Calculated properties

1. Sr2MnSnO6 in I4/m, +2.4% biaxial strain parallel to (001), zero out-of-plane strain: r2SCAN meta-GGA lowest q = 0 optical phonon frequency ν_opt (minus sign if imaginary) -72.46 1/cm
2. TiPtNiZn in I-4m2, under uniaxial strain of -2.25% in the [100] direction, other dimensions fixed: HSE06 hybrid DFT lowest q = 0 optical phonon frequency ν_opt (minus sign if imaginary) 148.1 1/cm
3. Cu2TiF6 in P-31m: PET-MAD-S 1.6+D3(BJ) (machine-learned potential) lowest q = 0 optical phonon frequency ν_opt (minus sign if imaginary) 45.87 1/cm
4. magnesium germanium diphosphide (MgGeP2) in P-4m2, under uniaxial strain of -1.5% in the [100] direction, other dimensions fixed: r2SCAN meta-GGA lowest q = 0 optical phonon frequency ν_opt (minus sign if imaginary) 104.7 1/cm
5. Zr2Al in P-62m: HSE06 hybrid DFT lowest q = 0 optical phonon frequency ν_opt (minus sign if imaginary) 156.5 1/cm
6. GaBP2 in Pmc21: PET-OMAD-S (machine-learned potential) lowest q = 0 optical phonon frequency ν_opt (minus sign if imaginary) 91.71 1/cm
7. Ti3NbIn2 in P4/mmm, at 10 GPa: PET-OMat-S (machine-learned potential) lowest q = 0 optical phonon frequency ν_opt (minus sign if imaginary) 95.84 1/cm
8. InGaAl2N4 in I-42m, +1.2% biaxial strain parallel to (001): r2SCAN meta-GGA lowest q = 0 optical phonon frequency ν_opt (minus sign if imaginary) 176.7 1/cm
9. NiPtCu8 in P4/m: EAM (force field) lowest q = 0 optical phonon frequency ν_opt (minus sign if imaginary) 111.2 1/cm
10. HfPtNiIn in F-43m: PET-OMat-S (machine-learned potential) lowest q = 0 optical phonon frequency ν_opt (minus sign if imaginary) 58.56 1/cm
11. nickel monoaluminide (NiAl) in P63/mmc: PET-OMat-S (machine-learned potential) lowest q = 0 optical phonon frequency ν_opt (minus sign if imaginary) 201.1 1/cm
12. Fr2ZnTe2 in Ibam: r2SCAN meta-GGA lowest q = 0 optical phonon frequency ν_opt (minus sign if imaginary) 29.78 1/cm, average high-frequency dielectric constant 4.562, orientationally averaged refractive index in the long-wavelength limit 2.136
13. Ta2Nb2CN in P3m1: PET-OMAD-S (machine-learned potential) lowest q = 0 optical phonon frequency ν_opt (minus sign if imaginary) 52.46 1/cm
14. Pb2Ca2IBr7 in Cm: r2SCAN+D3(BJ) lowest q = 0 optical phonon frequency ν_opt (minus sign if imaginary) 22.37 1/cm
15. Ruddlesden-Popper distrontium titanate, +1.5% biaxial strain parallel to (110), zero out-of-plane strain: GGA-PBEsol lowest q = 0 optical phonon frequency ν_opt (minus sign if imaginary) 97.94 1/cm
16. carbon dioxide (CO2) in R-3c, at 1 gigapascals: rVV10 lowest q = 0 optical phonon frequency ν_opt (minus sign if imaginary) 38.25 1/cm